Bi1 In1 Se3 (#11) by HSE06+D3 => ΔE_f -0.52 eV atom⁻¹
Ag1 Na1 Pd1 (#74) by r2SCAN meta-GGA => ΔE_f -0.16 eV atom⁻¹